First-principles data

cupric molybdate (100) [No. 63] (film thickness 8.4 Å) was studied in HSE (remark: doubtful), where its net moment equals 0.17 μB per atom.
Al3Co2 (101) [No. 139] (film thickness 8.6 Å) was studied in HISS, where its net moment equals 0.41 μB per atom.
Within GGA-PBEsol, Sc2Co3CuAu3 [Cm] is found to have a net moment of 0.38 μB per atom.
A (001) film of Fe5Ni6Ge (about 10 Å thick (on the ordered crystal's own axes), with Mn for the outermost Fe) was studied in HSE, where its net moment equals 1.75 μB per atom.
In2Co3O8 (110) [No. 12] (film thickness 4.9 Å) was studied in HSE, where its net moment equals 0.38 μB per atom.
AlCuCo3 [No. 10] was studied in GGA-PBEsol, where its net moment equals 0.73 μB per atom.
Hg2CuTi-type GaFe2Cr was studied in r²SCAN, where its net moment equals 1.88 μB per atom. Experimentally, GaFe2Cr (L2_1, Fm-3m) has a saturation moment per atom of 0.65 μB.
Within GGA-PBEsol, a (001) surface slab of NiPd (slab thickness ca. 9 Å, Miller indices {311} referred to the underlying cubic lattice) is found to have a net moment of 0.54 μB per atom.